Crystal & Symmetry & System & Method & Result \\
\hline
MoN & P3m1 & Sn$_\text{Mo}$, site fraction 1/18 & DFT-r2SCAN & electronic density of states near the Fermi level (within about 0.4 eV) 0.537 states/eV per atom \\
TaNbSn & I4mm & Nb$_\text{Ta}^{0}$, 27-site supercell & v2-sregTM & electronic density of states near the Fermi level (within about 0.4 eV) 0.519 states/eV per atom \\
Zr$_{3}$RhNiAuZn$_{3}$ & P3 & Au$_\text{Zn}^{0}$, 27-site supercell & DFT-PBEsol & electronic density of states near the Fermi level (within about 0.4 eV) 0.651 states/eV per atom \\
NbNi$_{3}$ & P6$_{3}$/mmc & - & HSEsol & electronic density of states near the Fermi level (within about 0.4 eV) 0.329 states/eV per atom; Hill shear modulus 108.9 GPa; VRH-averaged elastic modulus E 285.4 GPa; elastic modulus C$_{11}$ 441.1 GPa; elastic modulus C$_{12}$ 170.8 GPa; elastic modulus C$_{13}$ 151.6 GPa \\
Ni$_{2}$Ge & P6$_{3}$/mmc & Zr$_\text{Ni}$ (14-fold site), site fraction 1/24 & DFT-r2SCAN & electronic density of states near the Fermi level (within about 0.4 eV) 0.548 states/eV per atom \\
Co2CrS4 & P-42m & - & DFT (LDA) & electronic density of states near the Fermi level (within about 0.4 eV) 0.782 states/eV per atom; largest on-site spin moment 0.000 μ_B \\
Ta$_{2}$MoZn & P4/mmm & In$_\text{Zn}$, site fraction 1/8 & DFT-PBEsol & electronic density of states near the Fermi level (within about 0.4 eV) 0.483 states/eV per atom \\
YPd$_{5}$Al & P4/mmm & - & DFT-PBEsol & electronic density of states near the Fermi level (within about 0.4 eV) 0.436 states/eV per atom \\
MoFe$_{3}$Si$_{2}$ & P4/mmm & - & GAM & electronic density of states near the Fermi level (within about 0.4 eV) 0.673 states/eV per atom \\
CsCl-type RhIn & - & Ta$_\text{Rh}$, doped with 12.5% tantalum & DFT-PBEsol & electronic density of states near the Fermi level (within about 0.4 eV) 0.636 states/eV per atom \\
WPd$_{9}$Zn$_{2}$ & P4/mmm & Au$_\text{Pd}$ (site 3 of 4), doped with 5.56% gold & r²SCAN+SOC & electronic density of states near the Fermi level (within about 0.4 eV) 0.584 states/eV per atom \\
PtAg$_{3}$ & Pm$\bar{3}$m & Cu$_\text{Ag}$, site fraction 1/24 & DFT-PBEsol & electronic density of states near the Fermi level (within about 0.4 eV) 0.371 states/eV per atom \\